Computed values

Formula; Case; Method; Remark; Result
Si at the coincidence interface of Ru(0001) with two sheets of graphene; substituting for Ru 1.2 Å from the interface plane, one solute atom per 0.82 nm², matched at 13:16 surface cells, rotated by 13.9°, graphene strained by -1% and -1%; r2SCAN+rVV10; "not checked against measurements; an idealized interface, with no sites tried inside the graphene"; solute binding energy relative to a substitutional site in bulk Ru, negative if bound -0.99 eV
Sb-doped (101̄1)[12̄10] symmetric tilt GB in hcp Ru; one solute atom per 0.66 nm²; r²SCAN; this method missed its lab check; segregation energy at the preferred site with respect to the substitutional position in bulk Ru (negative = exothermic) -0.31 eV
Ga at the Ru(0001)/O-terminated α-quartz SiO₂(0001) coincidence interface; one solute atom per 0.82 nm², matched at 13:4 surface cells, rotated by 13.9°, SiO2 strained by -0.9% and -0.9%; r²SCAN; "not checked against measurements; an idealized interface, with no sites tried inside the SiO2"; segregation energy at the preferred site with respect to the substitutional position in bulk Ru (negative = exothermic) -1.14 eV
Ta at the coincidence-site interface formed by Ru(0001) and WC-structure TaN(0001) with N termination; one solute atom per 1.01 nm², matched at 16:13 surface cells, rotated by 13.9°, TaN strained by 2.2% and 2.2%; r²SCAN; "not checked against measurements; an idealized interface, with no sites tried inside the TaN"; segregation energy at the preferred site with respect to the substitutional position in bulk Ru (negative = exothermic) -1.78 eV
phosphorus at the coincidence-lattice interface between the (0001) face of Ru and the (001) face of TiN; one solute atom per 1.01 nm², matched at 16:11 surface cells, rotated by 4.3°, TiN strained by 3.1% and -0.2%; RPBE; "not checked against measurements; an idealized interface, with no sites tried inside the TiN"; segregation energy at the preferred site with respect to the substitutional position in bulk Ru (negative = exothermic) -1.92 eV